Computed values

formula, case, method, remark, "binding energy (positive if bound) relative to interstitial F 5.8 Å into the amorphous In₂O₃, Fermi level at the VBM of amorphous In₂O₃ [eV]"
defect complex of an oxygen vacancy and an added fluorine atom near the a-HfO₂/a-In₂O₃ heterointerface, "depth in a-In₂O₃ = 2.4 Å, relative to interface 1", r2SCAN meta-GGA, one site in one model; a lower structure may be missing; not checked against measurements, 1.27